| formula | case | theory | remark | result |
|---|---|---|---|---|
| COOH(a) → CO(a) + OH(a) at the Al-terminated Al3Ti(110) surface | - | optB88-vdW//rev-vdW-DF2 | not checked against measurements | reaction energy (each species adsorbed separately) -1.24 eV |
| β-Si3N4(0001) with 6.0 OH and 6.0 NH per nm² | reaction O-H* + Mo(cht)(CO)3 → O-Mo(CO)3(cht·H)* (Mo(cht)(CO)3 = tricarbonyl(cycloheptatriene)molybdenum), 1.50 nm² cell | optB88-vdW//r²SCAN+rVV10 | not checked against measurements; the slab has a lower form | reaction energy (from the separated reactants to the adsorbed products) -0.66 eV |
| clean (111) facet of Cu | reaction Hf(NEtMe)4 → C12H31HfN4* + H* (by C-H scission; Hf(NEtMe)4 = tetrakis(ethylmethylamido)hafnium) at a full inhibitor layer of acetic acid (bound by AcOH → C2H3O2* + ½ H2; 6.7 per nm²), 1.48 nm² cell | r²SCAN+rVV10 | not checked against measurements; a product has no bond to the surface, and might desorb; the inhibitors move aside, over an unknown barrier | reaction energy (from the separated reactants to the adsorbed products) 1.11 eV |
| cyclo[C(C(C)(CH))CHCHC(CH2)CHCH]* → cyclo[C(C(C)2)CHCHC(CH2)CHCH]* + H* on Ru(0001) | - | RPBE//rev-vdW-DF2 | not checked against measurements | reaction energy (each species adsorbed separately) -0.08 eV |
| reaction Ta(NH2)Cp(CO)* → Ta(NH2)(Cp)* + CO* on N-terminated ε-TaN(10-11) | - | optB88-vdW//rev-vdW-DF2 | this method puts whole depositions too far uphill | reaction energy (each species adsorbed separately) 0.85 eV |
| elementary step WO2Cl2* + Si* → WO2Cl* + SiCl* on W(110) | - | r²SCAN+rVV10//rev-vdW-DF2 | this method puts whole depositions too far uphill; a pose with a barely broken bond is lower | reaction energy (each species adsorbed separately) 0.00 eV |
| reaction Ru(acac)* → Ru(CH3C(O)CC(CH3)O)* + H* on Al-terminated RuAl(100) | acac: acetylacetonate | rev-vdW-DF2 | this method puts whole depositions too far uphill | reaction energy (each species adsorbed separately) 0.70 eV |
| reaction AlCpCl* → AlCl* + (Cp)* on Al/Sc-terminated Al3Sc(111) | - | optB88-vdW//rev-vdW-DF2 | this method puts whole depositions too far uphill | reaction energy (each species adsorbed separately) -0.54 eV |
| the reaction SiH3CH2CHCH2* → CH2CHCH2* + SiH3* on Si-terminated MnP-type RhSi(011) (axes b < a < c) | - | r²SCAN+rVV10//rev-vdW-DF2 | not checked against measurements | reaction energy (each species adsorbed separately) -1.10 eV |
| hydrogenated amorphous silicon carbonitride (SiCN:H) with 39% H (modelled as Si36N22C28H54) | reaction Si-C + CH3OH → Si-OCH3 + H-C of one molecule with one Si-C bond, at one 1.89 Å bond picked for a low product, with the attacked Si bonded to 1 H, 1 N and 2 C, and the leaving C to 1 H and 3 Si at angles of 90°, 110° and 146° to the bond | rev-vdW-DF2 on r²SCAN+rVV10 geometries | the same calculation in r2SCAN+rVV10 missed its lab check on reaction energies; the glass is a bond-switching model | reaction energy (from the free gas and the empty glass, negative if favourable) -2.06 eV |
| H-terminated Si(100)-(2×1), one H per surface dimer atom | reaction Si-H* + Si2Cl6 → Si-Cl* + SiH(SiCl3)Cl2, 1.18 nm² cell | r²SCAN+rVV10 | not checked against measurements | reaction energy (from the separated reactants to the adsorbed products) -0.34 eV; reaction energy (from the separated reactants to the separated products) 0.04 eV; desorption energy of the gaseous product 0.38 eV |
| hydrogenated amorphous silicon carbide (SiC:H) with 42% H (modelled as Si40C44H60) | reaction Si-Si + NH3 → Si-NH2 + H-Si of one molecule with one Si-Si bond, mean over 3 typical bonds | PBE0-D3(BJ) on r²SCAN+rVV10 geometries | the same calculation in r2SCAN+rVV10 missed its lab check on reaction energies; the glass is a bond-switching model; many such bonds gave no path; at some sites the attacked bond doesn't fully break | reaction energy (from the free gas and the empty glass, negative if favourable) 1.13 eV |